Calculated properties

LiThNTe (space group R-3m, no. 166) by DFT (PBEsol) => formation energy -1.47 eV/atom